Relaxed structures from a DFT study of interstitial Cu at the Al core of the perfect 60° dislocation in AlAs (F-43m)

They can include metastable forms and reference structures, such as a clean host or a free molecule. Learned potentials proposed many of the starting structures, and made any amorphous part.

The defect in the dipole's cell (Al288As288Cu, charge -2, net moment 1 μB), relaxed in r2SCAN:
577
Lattice="18.933 -19.7561 -0.9002 22.6942 19.7561 0.4501 0 0 16.0645" pbc="T T T"
As 24.786 -0.432 -0.254
As 23.019 -3.708 -0.012
Al 18.329 -2.874 -0.023
Al 25.33 -2.854 -0.008
Al 23.188 -6.168 0.122
As 16.088 -3.749 0.072
As 30.37 -3.401 0.135
As 20.668 -16.869 0.212
Al 23.039 -16.034 0.209
As 23.204 -13.564 0.233
Al 25.564 -12.766 0.243
As 25.621 -10.274 0.216
Al 20.933 -9.456 0.215
Al 27.964 -9.427 0.249
As 20.878 -6.994 0.15
As 27.976 -6.909 0.179
Al 16.262 -6.193 0.222
Al 30.314 -5.959 0.232
Al 16.117 -16.063 0.264
As 16.281 -13.605 0.33
Al 18.581 -12.753 0.265
As 18.628 -10.294 0.267
Al 14.061 -9.497 0.393
As 14.006 -7.067 0.401
Al 11.624 -3.014 0.429
Al 32.94 -2.733 0.403
As 11.119 -0.633 0.357
As 11.777 -10.312 0.521
As 33.664 -0.366 0.525
Al 9.458 -6.382 0.632
As 40.509 -0.439 0.608
Al 36.01 0.404 0.584
As 7.138 -7.064 0.744
As 9.45 -3.996 0.758
As 36.514 2.838 0.778
Al 5.166 -2.838 0.893
Al 34.473 7.028 0.907
Al 32.143 3.929 0.972
As 32.161 6.34 1.018
As 5.753 -0.423 1.086
Al 8.191 0.341 1.085
Al 1.237 0.449 1.055
As 8.856 2.761 1.135
Al 29.839 10.276 1.128
Al 30.291 0.879 1.219
As 11.33 6.016 1.233
Al 27.578 7.086 1.246
As 13.672 9.461 1.241
As 27.532 9.514 1.242
As 29.854 3.271 1.252
Al 11.359 3.468 1.252
As 25.326 6.177 1.33
Al 13.662 6.941 1.301
As 20.68 9.447 1.339
Al 16.021 10.279 1.309
Al 22.989 10.29 1.317
As 16.09 12.761 1.301
As 23.046 12.751 1.337
Al 18.448 13.571 1.347
Al 25.348 13.621 1.302
As 16.248 2.844 1.434
Al 25.485 3.723 1.393
As 18.41 6.152 1.378
Al 20.722 6.983 1.376
As 18.659 16.033 1.397
As 25.536 16.074 1.376
Al 21.034 16.887 1.412
As 14.412 -0.527 1.529
As 23.226 2.86 1.491
Al 18.562 3.685 1.47
Al 16.656 0.391 1.635
As 21.356 -0.437 1.732
As 28.249 -0.337 1.746
Al 23.628 0.417 1.729
As 19.516 -3.714 2.008
As 26.622 -3.645 2.038
Al 21.799 -2.875 1.967
As 24.401 -6.974 2.144
Al 14.914 -2.917 2.061
Al 28.959 -2.702 2.063
Al 19.541 -16.036 2.225
Al 22.047 -12.74 2.241
As 22.104 -10.272 2.225
Al 24.434 -9.449 2.215
As 17.419 -7.017 2.23
Al 19.7 -6.17 2.151
Al 26.728 -6.118 2.164
As 17.213 -16.904 2.26
As 19.719 -13.574 2.266
As 29.123 -10.317 2.273
Al 17.481 -9.468 2.281
As 31.48 -6.878 2.267
Al 15.17 -12.758 2.352
As 15.197 -10.315 2.386
Al 12.858 -6.273 2.425
Al 33.864 -6.125 2.399
As 12.737 -3.853 2.419
As 34.035 -3.652 2.434
Al 36.466 -2.862 2.505
Al 32.513 0.661 2.492
Al 10.623 -9.547 2.552
As 10.6 -7.14 2.615
As 37.046 -0.445 2.611
Al 39.408 0.417 2.615
Al 6.05 -6.215 2.773
Al 8.448 -3.106 2.804
Al 35.467 3.751 2.801
As 6.135 -3.779 2.877
As 33.188 3.009 2.929
As 35.575 6.187 2.893
As 9.019 -0.732 3.107
As 2.312 -0.405 3.058
Al 4.687 0.445 3.091
As 5.245 2.877 3.115
Al 7.678 3.633 3.14
Al 31.015 7.086 3.059
As 30.991 9.503 3.114
As 7.787 6.126 3.157
Al 10.161 6.913 3.222
Al 12.508 10.349 3.229
As 12.664 2.734 3.292
Al 28.776 3.919 3.302
As 14.883 6.133 3.331
As 28.714 6.338 3.259
Al 24.178 7.001 3.34
As 17.193 9.446 3.326
As 24.124 9.458 3.318
Al 19.524 10.271 3.346
Al 26.404 10.33 3.256
As 26.436 12.768 3.294
Al 13.133 0.268 3.438
As 26.6 2.915 3.432
Al 14.991 3.645 3.404
As 21.888 6.159 3.39
Al 17.217 6.968 3.373
As 19.593 12.737 3.353
Al 21.923 13.581 3.353
As 22.135 16.041 3.411
Al 24.47 16.923 3.397
As 19.769 2.859 3.5
Al 22.057 3.701 3.481
As 17.876 -0.442 3.688
Al 20.148 0.41 3.696
Al 27.098 0.508 3.713
As 24.847 -0.414 3.775
As 23.027 -3.699 4.004
Al 18.328 -2.875 3.993
Al 25.34 -2.848 4.005
Al 23.192 -6.162 4.138
As 16.087 -3.75 4.089
As 30.35 -3.412 4.146
As 20.664 -16.869 4.225
Al 23.036 -16.034 4.223
As 23.202 -13.565 4.248
As 25.619 -10.275 4.231
Al 20.935 -9.453 4.231
As 20.881 -6.99 4.166
As 27.971 -6.912 4.193
Al 16.26 -6.195 4.238
Al 30.308 -5.965 4.245
Al 16.109 -16.064 4.278
As 16.278 -13.605 4.346
Al 18.58 -12.753 4.281
Al 25.562 -12.767 4.259
As 18.629 -10.293 4.283
Al 27.963 -9.429 4.264
Al 14.057 -9.502 4.409
As 14.004 -7.071 4.417
Al 11.625 -3.014 4.446
Al 32.892 -2.734 4.423
As 11.121 -0.633 4.374
As 11.772 -10.322 4.538
As 33.508 -0.329 4.548
Al 9.459 -6.381 4.648
As 40.492 -0.438 4.613
Al 35.916 0.422 4.595
As 7.139 -7.061 4.759
As 9.451 -3.995 4.774
As 36.499 2.843 4.79
Al 5.168 -2.839 4.909
Al 34.467 7.015 4.923
Al 32.155 3.891 4.982
As 32.155 6.308 5.04
As 5.757 -0.425 5.1
Al 8.194 0.34 5.1
Al 1.227 0.45 5.065
Al 29.84 10.279 5.142
As 8.857 2.761 5.151
As 11.33 6.016 5.248
As 29.909 3.076 5.265
Al 11.359 3.468 5.268
Al 13.662 6.942 5.317
Al 27.562 7.119 5.257
As 13.672 9.462 5.256
As 27.527 9.538 5.257
Al 16.021 10.282 5.323
Al 22.99 10.288 5.332
As 16.089 12.766 5.313
Al 25.351 13.616 5.318
As 16.25 2.844 5.45
Al 25.465 3.734 5.435
As 18.411 6.151 5.393
As 25.319 6.188 5.352
Al 20.723 6.982 5.393
As 20.682 9.446 5.355
As 23.047 12.749 5.352
Al 18.449 13.572 5.361
As 18.659 16.034 5.41
As 25.539 16.07 5.39
Al 21.032 16.885 5.425
As 14.413 -0.527 5.546
As 23.213 2.862 5.509
Al 18.563 3.684 5.485
As 21.349 -0.438 5.738
Al 16.657 0.391 5.652
Al 23.617 0.421 5.727
As 28.276 -0.362 5.781
As 19.516 -3.714 6.023
Al 21.799 -2.875 5.983
As 26.621 -3.649 6.057
Al 14.915 -2.916 6.077
Al 28.97 -2.742 6.098
Al 19.541 -16.036 6.239
As 22.103 -10.272 6.241
Al 24.434 -9.45 6.23
As 17.419 -7.015 6.246
As 24.4 -6.974 6.16
Al 19.701 -6.169 6.167
Al 26.728 -6.124 6.18
As 17.21 -16.903 6.272
As 19.719 -13.575 6.281
Al 22.047 -12.74 6.256
As 29.123 -10.317 6.289
Al 17.483 -9.466 6.296
As 31.48 -6.878 6.28
Al 15.177 -12.754 6.369
As 15.198 -10.312 6.403
Al 12.859 -6.272 6.442
Al 33.865 -6.124 6.411
As 12.738 -3.853 6.435
As 34.035 -3.645 6.438
Al 30.218 0.913 6.38
Al 36.469 -2.861 6.517
Al 10.625 -9.545 6.568
As 10.601 -7.139 6.63
As 37.016 -0.436 6.599
Al 39.394 0.42 6.616
Al 32.683 0.653 6.684
Al 6.051 -6.216 6.79
Al 8.447 -3.106 6.82
Al 35.496 3.764 6.828
As 6.134 -3.78 6.894
As 35.581 6.197 6.914
As 33.214 3.036 6.968
As 9.018 -0.733 7.124
As 2.316 -0.405 7.062
Al 4.689 0.446 7.102
As 5.245 2.878 7.128
Al 31.019 7.091 7.071
As 30.993 9.507 7.127
Al 7.678 3.634 7.155
Al 28.786 3.951 7.239
As 7.787 6.127 7.173
As 28.711 6.359 7.248
Al 10.161 6.913 7.238
Al 12.509 10.348 7.245
As 12.663 2.733 7.307
As 14.883 6.132 7.346
As 17.194 9.444 7.338
As 24.122 9.463 7.338
Al 26.404 10.329 7.281
As 26.436 12.768 7.315
As 26.621 2.897 7.437
Al 14.991 3.645 7.419
As 21.888 6.159 7.409
Al 17.216 6.967 7.387
Al 24.174 7.008 7.361
Al 19.525 10.27 7.36
As 19.595 12.736 7.366
Al 21.924 13.58 7.367
As 22.138 16.039 7.422
Al 24.472 16.923 7.409
Al 13.131 0.267 7.454
As 19.767 2.859 7.519
Al 22.052 3.7 7.504
As 17.881 -0.44 7.705
Al 20.154 0.411 7.713
Al 27.025 0.457 7.721
As 24.785 -0.433 7.78
As 23.021 -3.706 8.021
Al 18.33 -2.873 8.009
Al 25.333 -2.858 8.025
As 16.088 -3.748 8.105
As 20.666 -16.868 8.238
Al 23.038 -16.034 8.238
As 25.62 -10.275 8.248
Al 20.935 -9.454 8.248
As 20.879 -6.992 8.183
As 27.973 -6.913 8.211
Al 23.189 -6.167 8.155
As 30.364 -3.418 8.173
Al 16.128 -16.061 8.299
As 23.203 -13.564 8.263
Al 18.584 -12.751 8.298
Al 25.563 -12.767 8.274
As 18.629 -10.292 8.299
Al 27.963 -9.43 8.281
Al 16.262 -6.193 8.255
Al 30.313 -5.975 8.265
As 16.283 -13.602 8.364
Al 14.061 -9.497 8.426
As 14.006 -7.067 8.433
As 11.12 -0.634 8.39
Al 11.624 -3.015 8.462
Al 32.917 -2.764 8.45
As 11.776 -10.312 8.556
As 40.508 -0.439 8.603
Al 36.004 0.418 8.648
Al 9.458 -6.382 8.664
As 33.626 -0.379 8.669
As 7.138 -7.064 8.775
As 9.45 -3.996 8.791
As 36.522 2.847 8.814
Al 5.167 -2.837 8.924
Al 34.475 7.028 8.944
Al 32.163 3.928 9.007
As 5.755 -0.423 9.115
Al 8.192 0.341 9.116
Al 1.237 0.45 9.069
As 32.16 6.338 9.06
As 8.856 2.761 9.166
Al 29.84 10.276 9.159
As 29.876 3.227 9.265
Al 11.359 3.467 9.284
As 11.33 6.015 9.264
Al 13.663 6.94 9.333
Al 27.574 7.089 9.282
As 13.672 9.459 9.272
As 27.532 9.516 9.274
Al 16.022 10.276 9.336
As 16.092 12.759 9.322
Al 25.348 13.623 9.333
Al 25.478 3.731 9.437
As 18.409 6.152 9.409
As 25.322 6.183 9.366
Al 20.72 6.983 9.409
As 20.679 9.447 9.371
Al 22.987 10.291 9.35
As 23.045 12.752 9.369
Al 18.451 13.569 9.373
As 18.665 16.032 9.417
As 25.537 16.076 9.406
Al 21.039 16.885 9.436
As 16.247 2.844 9.466
As 23.222 2.861 9.525
Al 18.56 3.685 9.502
As 14.412 -0.527 9.561
Al 16.655 0.391 9.667
Al 30.279 0.88 9.679
As 21.352 -0.437 9.761
As 28.226 -0.373 9.762
Al 23.621 0.42 9.763
As 19.516 -3.713 10.04
Al 21.799 -2.875 10.001
As 26.62 -3.651 10.076
Al 14.914 -2.917 10.093
Al 28.966 -2.737 10.11
Al 24.435 -9.45 10.247
As 24.4 -6.974 10.177
Al 19.701 -6.169 10.184
Al 26.729 -6.125 10.199
As 17.228 -16.9 10.292
Al 19.552 -16.033 10.257
As 19.724 -13.572 10.298
Al 22.051 -12.739 10.273
As 22.105 -10.271 10.257
As 29.123 -10.319 10.305
Al 17.484 -9.466 10.313
As 17.42 -7.015 10.263
As 31.482 -6.888 10.299
Al 15.179 -12.752 10.387
As 15.199 -10.31 10.42
Al 33.871 -6.15 10.426
Al 12.858 -6.273 10.459
As 12.737 -3.853 10.452
As 34.058 -3.682 10.451
Al 36.489 -2.87 10.533
Al 10.623 -9.546 10.586
As 10.6 -7.14 10.648
As 37.123 -0.46 10.611
Al 39.461 0.417 10.627
Al 32.7 0.668 10.726
Al 6.049 -6.214 10.805
Al 8.447 -3.105 10.836
Al 35.505 3.767 10.844
As 6.133 -3.778 10.909
As 35.583 6.199 10.933
As 33.219 3.05 10.981
As 9.017 -0.732 11.14
As 2.312 -0.403 11.078
Al 4.686 0.446 11.118
As 5.245 2.878 11.144
Al 31.013 7.092 11.097
As 30.99 9.507 11.147
Al 7.677 3.633 11.171
As 7.787 6.126 11.189
As 12.663 2.734 11.324
Al 28.785 3.91 11.33
As 28.716 6.33 11.284
Al 10.16 6.911 11.254
Al 12.509 10.342 11.262
Al 26.402 10.334 11.287
As 26.434 12.772 11.326
Al 14.991 3.645 11.436
As 14.882 6.133 11.363
As 21.886 6.16 11.423
Al 17.216 6.967 11.404
Al 24.175 7.003 11.377
As 17.193 9.444 11.355
As 24.122 9.46 11.352
Al 19.524 10.271 11.378
As 19.593 12.738 11.382
Al 21.922 13.583 11.384
As 22.136 16.043 11.439
Al 24.472 16.925 11.427
Al 13.132 0.267 11.47
As 19.768 2.86 11.533
As 26.608 2.903 11.457
Al 22.055 3.701 11.517
As 17.875 -0.442 11.72
Al 20.146 0.41 11.728
Al 27.083 0.488 11.74
As 24.832 -0.42 11.805
As 23.025 -3.701 12.037
Al 18.328 -2.875 12.026
Al 25.338 -2.852 12.046
As 16.087 -3.75 12.121
As 20.881 -6.99 12.199
As 27.975 -6.913 12.227
Al 23.191 -6.164 12.171
As 30.374 -3.414 12.18
Cu 30.776 0.8 12.235
As 20.672 -16.867 12.258
Al 16.132 -16.059 12.316
Al 23.041 -16.033 12.256
As 23.204 -13.564 12.28
Al 18.587 -12.75 12.315
Al 25.564 -12.767 12.291
As 18.631 -10.291 12.316
As 25.621 -10.275 12.264
Al 20.936 -9.453 12.264
Al 27.964 -9.429 12.297
Al 16.26 -6.195 12.271
Al 30.315 -5.97 12.279
As 16.287 -13.601 12.38
Al 14.057 -9.502 12.443
As 14.004 -7.071 12.449
Al 32.939 -2.78 12.448
As 11.12 -0.632 12.407
Al 11.624 -3.013 12.478
As 11.772 -10.321 12.572
As 33.787 -0.444 12.596
As 40.522 -0.439 12.639
Al 36.107 0.407 12.638
Al 9.458 -6.379 12.68
As 7.137 -7.058 12.791
As 9.45 -3.994 12.807
As 36.527 2.848 12.831
Al 5.166 -2.838 12.941
Al 32.145 3.902 13.034
Al 34.464 7.016 12.963
As 5.75 -0.423 13.132
Al 8.189 0.341 13.132
Al 1.246 0.45 13.095
As 32.15 6.316 13.077
As 8.855 2.761 13.183
Al 29.837 10.283 13.175
As 29.907 3.05 13.291
Al 11.358 3.467 13.3
As 11.33 6.015 13.281
Al 27.56 7.118 13.283
As 13.672 9.459 13.29
As 27.525 9.538 13.283
As 16.093 12.755 13.346
As 18.41 6.153 13.426
As 25.32 6.18 13.381
Al 13.662 6.94 13.35
Al 20.723 6.983 13.427
As 20.68 9.448 13.388
Al 16.022 10.274 13.356
Al 22.989 10.291 13.366
As 23.045 12.752 13.385
Al 18.45 13.567 13.393
Al 25.349 13.618 13.351
As 18.668 16.029 13.441
As 25.536 16.073 13.424
As 16.249 2.845 13.483
As 23.217 2.861 13.54
Al 18.563 3.685 13.518
Al 25.475 3.724 13.468
Al 21.041 16.887 13.457
As 14.413 -0.526 13.578
Al 16.657 0.391 13.685
As 21.346 -0.439 13.77
As 28.264 -0.387 13.773
Al 23.614 0.417 13.766
Al 21.797 -2.876 14.017
As 19.515 -3.715 14.055
As 26.621 -3.655 14.092
Al 14.915 -2.916 14.109
Al 28.972 -2.744 14.12
As 24.399 -6.977 14.193
Al 19.699 -6.171 14.2
Al 26.727 -6.126 14.215
As 17.227 -16.901 14.311
Al 19.551 -16.034 14.275
As 19.724 -13.573 14.315
Al 22.05 -12.739 14.29
As 22.104 -10.272 14.274
As 29.123 -10.317 14.322
Al 17.48 -9.47 14.329
Al 24.434 -9.451 14.263
As 17.418 -7.018 14.278
As 31.481 -6.88 14.317
Al 15.17 -12.761 14.401
As 15.196 -10.317 14.435
Al 33.869 -6.141 14.447
Al 12.859 -6.272 14.474
As 12.738 -3.852 14.467
As 34.052 -3.673 14.477
Al 36.483 -2.865 14.549
Al 32.69 0.59 14.525
Al 10.623 -9.543 14.601
Al 30.176 0.862 14.623
As 10.601 -7.137 14.663
As 37.12 -0.458 14.657
Al 39.457 0.416 14.66
Al 6.049 -6.215 14.823
As 6.133 -3.779 14.926
Al 8.446 -3.106 14.853
Al 35.468 3.741 14.862
As 35.575 6.179 14.945
As 33.186 2.988 14.994
As 2.312 -0.403 15.104
Al 4.687 0.446 15.139
Al 31.008 7.098 15.105
As 9.016 -0.732 15.156
As 5.246 2.878 15.163
Al 7.678 3.633 15.188
As 7.787 6.126 15.206
As 30.99 9.513 15.159
As 12.663 2.733 15.34
Al 28.784 3.946 15.283
As 28.704 6.36 15.268
Al 10.161 6.912 15.271
Al 12.508 10.347 15.279
Al 26.406 10.327 15.312
As 26.436 12.766 15.346
As 14.883 6.132 15.38
As 21.889 6.159 15.44
Al 17.216 6.967 15.422
Al 24.178 7.004 15.391
As 17.193 9.444 15.375
As 24.123 9.46 15.368
Al 19.524 10.271 15.395
As 19.593 12.738 15.402
Al 21.922 13.583 15.402
Al 24.47 16.925 15.445
Al 13.13 0.267 15.486
As 26.627 2.873 15.462
Al 14.991 3.645 15.452
Al 22.056 3.699 15.534
As 22.134 16.043 15.46
As 19.769 2.86 15.55
As 17.883 -0.44 15.738
Al 20.156 0.411 15.747
Al 27.049 0.425 15.748
